Computed values

BaGa2O(BO3)2 (R32) was studied in r2SCAN, where its density-of-states mass of conduction electrons equals 0.57 m0, its conduction band effective density of states Nc at 300 K equals 1.1e+19 per cm³, its energy separation to the next conduction band equals 1.93 eV, its effective hole mass equals 21 m0, its density of states effective mass of holes equals 25 m0 and its Nv at 300 K equals 3.2e+21 per cm³.

SrCaCuGe2Si (Fmmm, no. 69) was studied in r2SCAN, where its average Bader charge of Sr equals 1.38 e, its average Bader charge of Ca equals 1.41 e, its average Bader charge of Cu equals -0.43 e, its average Bader charge of Ge equals -0.87 e and its average Bader charge of Si equals -0.63 e.

CmMo2O7F (P2/c, no. 13) was studied in r2SCAN, where its average Bader volume of Cm equals 17.1 Å³, its mean atoms-in-molecules (AIM) basin volume for Mo equals 9.7 Å³, its mean atoms-in-molecules (AIM) basin volume for O equals 15.8 Å³ and its mean atoms-in-molecules (AIM) basin volume for F equals 17.8 Å³.

Within r2SCAN, Ag3Zn (P63/mmc, no. 194) is found to have a distance between nearest silver atoms of 2.83 Å and a nearest-neighbour bond length d(Ag–Zn) of 2.84 Å.